{"compound": "Rb3AsS4", "space_group": "I-43m", "method": "HSE06+BSE", "electron–hole binding energy of the lowest direct excitonic state [eV]": 1.389, "energy of the first bright exciton [eV]": 2.810}
{"compound": "MgAs2O6", "space_group": "#113", "method": "SevenNet-0 (machine-learned potential)", "K0 [GPa]": 144}
{"compound": "CuC6F5", "space_group": "#63", "method": "optPBE-vdW", "remark": "doubtful", "directionally averaged hole effective mass (harmonic mean) [mₑ]": 1.373}
{"compound": "FePd8Cu2", "space_group": "#12", "system": "+2% biaxial strain in the (001) plane, other dimensions held", "method": "GGA-PBEsol", "nearest-neighbor distance averaged over all atoms [Å]": 2.663, "distance from iron to the closest atom in its first coordination shell [Å]": 2.675, "longest Fe bond length in the first coordination shell [Å]": 2.757}